First-principles data

Compound	Symmetry	Case	Theory	Remark	Result
ilmenite magnesium metatitanate	-	gold-for-titanium substitution, 1 out of 14	optB86b-vdW	-	M$_{tot}$ per cell 0.999 μ_B; largest local magnetic moment (spin contribution) 0.382 μ_B
cubic Rb$_3$TeF	Pm-3m, cubic	antimony-for-tellurium substitution, 1 out of 7	r2SCAN meta-GGA	-	M$_{tot}$ per cell 1 μ_B
reidite (zirconium orthosilicate)	-	beryllium-for-silicon substitution, 1 out of 4	DFT (PBEsol)	-	M$_{tot}$ per cell 2 μ_B; largest local magnetic moment (spin contribution) 0.285 μ_B
rhombohedral TiVMo$_2$O$_6$ (titanium vanadium molybdenum oxide)	R3, rhombohedral	hafnium-for-titanium substitution, 1 out of 4	r²SCAN+rVV10	doubtful	M$_{tot}$ per cell 5.999 μ_B; largest local magnetic moment (spin contribution) 1.882 μ_B
indium(III) phosphide	-	iron-for-indium substitution, 1 out of 16	DFT-LDA	doubtful: the run may have ended in a false, metastable or unconverged electronic or spin state	M$_{tot}$ per cell 0.002 μ_B; largest local magnetic moment (spin contribution) 0.001 μ_B
delafossite copper indium oxide	R-3m, rhombohedral	phosphorus-for-oxygen substitution, 1 out of 14	DFT (PBEsol)	-	M$_{tot}$ per cell 1 μ_B; largest local magnetic moment (spin contribution) 0.103 μ_B
SrSiO3	Pm-3m	Cu substituting for Si, 1 in 8	r2SCAN meta-GGA	doubtful: the moment doesn't fit the electron count, so bands are partly filled on this k-mesh	M$_{tot}$ per cell 2.331 μ_B; largest local magnetic moment (spin contribution) 1.069 μ_B
tetragonal copper zinc tin sulfide	I-4, tetragonal	molybdenum-for-zinc substitution, 1 out of 4	DFT (PBEsol)	doubtful: a missing or small moment may come from starting with too little spin, or none	M$_{tot}$ per cell 0.370 μ_B; largest local magnetic moment (spin contribution) 0.228 μ_B
wolframite-type magnesium molybdate	-	silicon-for-magnesium substitution, 12.5% Si substitution	MGGAC	-	M$_{tot}$ per cell 1.999 μ_B; largest local magnetic moment (spin contribution) 0.773 μ_B
BaLa2ZnS5	I4/mcm	Ce substituting for La, 1 in 8	DFT (PBEsol)	-	M$_{tot}$ per cell 0.951 μ_B; largest local magnetic moment (spin contribution) 0.857 μ_B
cubic barium fluoride	Fm-3m, cubic	cesium-for-barium substitution, 1 out of 8	DFT (PBEsol)	-	M$_{tot}$ per cell 1 μ_B; largest local magnetic moment (spin contribution) 0.081 μ_B
cubic calcium metasilicate perovskite	-	tungsten-for-calcium substitution, 1 out of 8	r²SCAN+D3(BJ)	-	M$_{tot}$ per cell 4 μ_B; largest local magnetic moment (spin contribution) 2.965 μ_B